First-principles data

Compound, Space group, Theory, Volume [Å³/atom]
TaW3Ni2, Cmmm, r2SCAN, 14